First-principles data

Within DFT (r2SCAN), Mn in dilute solid solution in Ag1 Cu7 (#225) (remark: it replaces Ag; with a chemical potential of 0.0 eV for the replaced atom) is found to have an enthalpy of dissolution of the solute from its elemental form of -0.51 eV.

Within DFT (r2SCAN), a dilute Si solute in Cu3Al (Pmmn) (remark: it replaces Al; with a chemical potential of -0.69 eV for the replaced atom) is found to have an enthalpy of dissolution of the solute from its elemental form of -0.11 eV.

Within DFT (r2SCAN), a dilute O solute on B's site in YB4 (P4/mbm) (remark: with a chemical potential of -0.64 eV for the replaced atom) is found to have an enthalpy of dissolution of the solute from its elemental form of -0.35 eV.

Within DFT (r2SCAN), Mn in dilute solid solution in Fe1 Pd2 (#139) (remark: it replaces Fe; with a chemical potential of -0.19 eV for the replaced atom) is found to have an enthalpy of dissolution of the solute from its elemental form of -0.77 eV.